compound; system; functional; remark; result
a shorted capacitor of wurtzite ZnO (0001) between Rh(111) electrodes; 8 cation planes thick, fcc Rh strained to fit the film, abrupt single-domain model; r²SCAN+rVV10; not checked against measurements; "lower principal strain of the electrode to fit the film (positive if tensile) 4.1 %; higher principal strain of the electrode to fit the film (positive if tensile) 4.1 %"
electron-attachment-induced NO loss from gas-phase Ir(CO)3(NO) giving Ir(CO)3⁻; -; PBE0-D3(BJ)//ωB97X-D3(BJ); not checked against measurements; thermochemical threshold energy at 0 K -0.55 eV
a-InGaZnO4; O atom (neighbours Ga at 1.88 Å (which has 5 O), Zn at 1.93 Å (5 O), In at 2.13 Å (6 O)), defect-free, quenched sample 7, 1 eV broadening, energy scale calibrated to ZnO's measured peak; r²SCAN with a full core hole; "such values missed their lab check; a learned potential made the glass"; "onset of the O K-edge absorption (where the cross-section reaches 0.25 Mb) 531.68 eV; centroid of the O K-edge absorption (over 528 to 548 eV) 538.82 eV; peak energy of the O K-edge absorption (1st of 4 peaks) 533.6 eV; peak energy of the O K-edge absorption (2nd of 4 peaks) 538.4 eV; peak energy of the O K-edge absorption (3rd of 4 peaks) 540.7 eV; peak energy of the O K-edge absorption (4th of 4 peaks) 547.3 eV"
tetragonal (P42/nmc) HfO2 with Nb on 12.5% of the cation sites and N on 6.25% of the anion sites; stress-free, one quasi-random Hf28Nb4O60N4 cell; DFT (PBEsol); "the same calculation in r2SCAN+rVV10 missed its lab check; the tetragonal cell is distorted, and is tetragonal only on average"; "mean static permittivity (at fixed strain) 45.3; lowest principal static permittivity (at fixed strain) 19.9; middle principal static permittivity (at fixed strain) 56.1; highest principal static permittivity (at fixed strain) 60.1"
gas-phase dissociation Se(SiMe3)Cl⁺ → SeCl + SiMe3⁺; -; ωB97M-V//ωB97X-D3(BJ); not checked against measurements; dissociation energy at 0 K 1.13 eV
electron-induced heterolysis of gas-phase Ru(C2H4) into the Ru anion and the C2H4 cation; -; ωB97M-V//ωB97X-D3(BJ); "not checked against measurements; an atom's spin-orbit lowering may be too small"; thermochemical threshold energy at 0 K 10.84 eV
breaking of the Si-N bond in a cluster model of SiCN, Si(NH2)3-N(CH3)SiH3, on reaction with H3PO4 in the aqueous phase; 3 further explicit waters, etchant at 1 mol/L, associative path; ωB97M-V/C-PCM//B3LYP-D4; this method missed its lab check; "Gibbs energy of the reactant complex relative to the separated reactants (25 °C) -4.7 kJ/mol; Gibbs energy of the first transition state relative to the separated reactants (Si-O forms and H transfer, 25 °C) 22.2 kJ/mol; Gibbs energy of the first intermediate relative to the separated reactants (adduct, 25 °C) -54.6 kJ/mol; Gibbs energy of the second transition state relative to the separated reactants (2 H transfers, 25 °C) 7.1 kJ/mol; Gibbs energy of the second intermediate relative to the separated reactants (adduct, 25 °C) -9.9 kJ/mol; Gibbs energy of the third transition state relative to the separated reactants (2 H transfers, 25 °C) 0.1 kJ/mol"
the gas-phase reaction SiCl(CH3)3 → SiCl(CH3)2 + CH3; -; CCSD(T)//PBE0-D3(BJ); not checked against measurements; reaction enthalpy at 298 K 387.4 kJ/mol
the gas-phase dissociative electron attachment e⁻ + AsH2(NEtMe) → AsH(NEtMe)⁻ + H; -; r²SCAN-D4//ωB97X-D3(BJ); not checked against measurements; thermochemical threshold energy at 0 K 1.86 eV
the first transition state in the aqueous cleavage of the P-O bond of PH(O)(OCH2CH3)-OCH2CH3 by acid hydrolysis with H3O⁺; "3 further explicit waters, etchant at 1 mol/L, associative path; at this point: P-O forms"; ωB97M-V/SMD//B3LYP-D4; -; "P-O Wiberg bond order (bond to the leaving group) 0.86; intrinsic atomic orbital charge on the central P 1.97 e; intrinsic atomic orbital charge on the leaving O -0.69 e; P-O Wiberg bond order (forming bond) 0.14"
oxygen vacancy with incorporated chlorine near the interface of amorphous SiO2 on amorphous InGaZnO4, model 2; 1.7 Å into the amorphous SiO2 from interface 1; HISS; "one site in one model; includes a wider rearrangement of the stack; a nearby site is lower; a lower state of another sort isn't counted; not checked against measurements"; "passivation reaction energy (negative if exothermic) exchanging atoms with Cl2 molecules (Fermi level at mid-gap of amorphous InGaZnO4) -2.21 eV; passivation reaction energy (negative if exothermic) from HCl, releasing 1/2 H2 (Fermi level at mid-gap of amorphous InGaZnO4) -1.19 eV"
the reaction Mo(C6H6)2* → Mo(cyclo[CCHCHCHCHCH])(C6H6)* + H* on Mo(110) precovered with 4.6 H per nm²; 1.75 nm² cell; harmonic transition-state theory on optB88-vdW//rev-vdW-DF2; "the same calculation in rev-vdW-DF2 missed its lab check on clean surfaces' barriers; may be too fast, as any rise to the separated fragments isn't counted"; "log10 of the forward rate constant in s⁻¹ (200 °C) 5.6; log10 of the forward rate constant in s⁻¹ (300 °C) 6.9; log10 of the forward rate constant in s⁻¹ (400 °C) 7.8"
an extra Mo atom in amorphous Ta2O5; charge +5, mean over cells; r2SCAN meta-GGA; "a learned potential made the glass; a saddle is unconfirmed"; "Bader charge of Mo (at the transition state of migration) 2.49 e; net spin moment (at the transition state of migration) 1 μB; distance from Mo to its nearest atom (at the transition state of migration) 1.71 Å; strain energy of the glass (at the transition state of migration) 12.74 eV"
COS adsorbate on the (101) surface of α-cristobalite SiO2 bearing 2.4 Me3SiO– and 2.4 OH groups per nm²; coverage 0.61 per nm², reacted: C2H3SO (with CH3 from the surface, on Si); RPBE-D3//r²SCAN+rVV10; "not checked against measurements; one of several forms of this termination; other products may be lower"; reactive adsorption energy from the gas (negative if exothermic) -0.53 eV
hydroxylated alpha-phase Al2O3 (0001) with 15.3 × 10¹⁴ bridging OH groups per cm²; "surface O atom (bonded to H and 2 Al, and to Hf of the adsorbate; donating an H bond to O; 0.1 Å above the adsorbate-free surface's top heavy atom; one of 2 alike) beside the adsorbed product of the step O-H* + Hf(OtBu)4 → O-Hf(OtBu)3* + tBuOH, coverage 0.73 per nm²"; r²SCAN on r²SCAN+rVV10 geometries; the product may have lower forms; "Bader charge of O (ground state) -1.48 e; Bader charge of O (with the core hole, counting its charge) -1.10 e; range of the initial-state O 1s shifts over the like atoms (highest less lowest) 0.12 eV"
europium-doped HfO2 in the polar Pca2_1 phase, Eu on 12.5% of cation sites with compensating V_O on 3.12% of O sites; stress-free, one quasi-random Hf28Eu4O62 cell; r2SCAN meta-GGA; not checked against measurements; mean optical permittivity 4.60
the (22-41)[1-100] symmetric tilt grain boundary in hcp Zr; -; r²SCAN + Landauer transport; "this method missed its lab check; may depend on the cell's size"; "specific resistance 2.49 fΩ m²; mean electron reflection probability 55.0 %; Landauer conductance per area 0.2206 ×10¹⁵ S/m²"
a free-standing (001) film of 6 cation layers cut from polar orthorhombic (Pca21) HfO2; polar axis c, with 1 × (O replaced by 2 Cl) on each face per 26 Å² cell, faces named by its polarization as cut; HSE06 on r²SCAN+rVV10 geometries; "not checked against measurements; the film left that phase as it relaxed, and what it became depends on the search"; "excess energy per surface area (mean of both faces, relative to the crystal and free HCl and H2O at 0 K) 1.047 J/m²; energy relative to the bulk monoclinic (P21/c) phase and free HCl and H2O at 0 K 357.8 meV per cation; vacuum level at the polarization's positive face minus that at its negative face -0.11 eV"
H interstitial in amorphous In-Ga-Zn-O (In:Ga:Zn = 5:1:3); -; DD-PBE0; "a learned potential made the glass; not checked against measurements; some of its traps are shallow in r2SCAN, and may ionise in a larger cell"; standard deviation over samples of the transition level (+1/-1, between each charge's most stable site) 0.10 eV
B-doped 4H-SiC (P6₃mc, 0.781% of Si sites substituted, 3.8×10²⁰ cm⁻³); periodic array of neutral dopants, site beside 4 C (hexagonal), at the undoped r2SCAN lattice, site symmetry 3m, no spin-orbit coupling; TASK on r²SCAN geometries; "not checked against measurements; another form is close in energy, and other methods may prefer it"; "shift of the valence band edge on doping (aligned at the host's cores) 0.086 eV; spectral weight kept by the valence band edge 83 %; share of the valence band edge on B 1.0 %; shift of the conduction band edge on doping (aligned at the host's cores) 0.027 eV; spectral weight kept by the conduction band edge 99 %; share of the conduction band edge on B 0.1 %"
MoO(NH2)* → MoO(NH)* + H* on the Mo/N-terminated β-Mo2N(001) surface; -; optB88-vdW//rev-vdW-DF2; "the same calculation in rev-vdW-DF2 missed its lab check; the program warned about an electronic state"; activation barrier from the adsorbed reactant 1.18 eV
clean (111) facet of Cu2O; ordered monolayer of the phosphonic acid C6H6F9O3P (R-PO(OH)2 → RPO3H* + H*, R = 1H,1H,2H,2H-perfluorohexyl, H* on a surface anion), 1.61 molecules per nm², 1 per cell; rev-vdW-DF2; "this kind of calculation missed its lab check; such changes were mostly too negative; a non-stoichiometric surface may be more stable; protons moved, so the layer isn't quite the equation's product; includes a rearrangement of the surface"; change in work function on coating (the step in the vacuum level, with no band bending) -0.89 eV
uncovered (111) face of copper; "surface Cu atom (bonded to 9 Cu, and to Mo of the adsorbate; 0.1 Å below the adsorbate-free surface's top heavy atom) beside the adsorbed product of the step MoOCl4 → MoOCl3* + Cl*, coverage 1.14 per nm²"; r²SCAN on r²SCAN+rVV10 geometries; "may be in another magnetic state; the product may have lower forms"; "Bader charge of Cu (ground state) -0.22 e; Bader charge of Cu (with the core hole, counting its charge) 0.27 e"
monoclinic (P21/c) HfO2 with Zr on 25% of the cation sites; stress-free, one quasi-random Hf24Zr8O64 cell; r²SCAN+rVV10; -; "monoclinic angle 99.2 degrees; volume per cation site 34.44 Å³"